Y6Ru5Ag, (001) film, about 7 Å thick ({110} on the underlying cubic axes), with Rh for the outermost Ru | HISS | calculated band gap E_g: 0.0 eV
tetragonal F5 La1 Sr1 (P4/mmm) | SevenNet-l3i5 (machine-learned potential) | mean atomic volume: 15 Å³ per atom